DFT results

Task: estimate the DFT (r2SCAN) result for TmCu4Ge2 (P4_2/mnm, #136).
Answer: ΔH$_{f}$ -0.35 eV atom⁻¹